Simulation summary

Crystal; Symmetry; Case; Theory; Result
OsRh₄; C2/m, no. 12; -; r2SCAN meta-GGA; "DOS within ~0.4 eV of E_F 1.141 states/eV per atom; shear modulus (VRH average) 180.6 GPa; modulus of elasticity (Hill average) 452.9 GPa; Poisson's ratio (Hill) 0.254; longitudinal sound velocity v_l (polycrystalline) 6.146 km s⁻¹; transverse elastic wave velocity in the polycrystal 3.529 km s⁻¹"
YCu3Ga2; Cmmm; neutral Y vacancy, 36-atom cell; HSE06 hybrid DFT; DOS within ~0.4 eV of E_F 0.318 states/eV per atom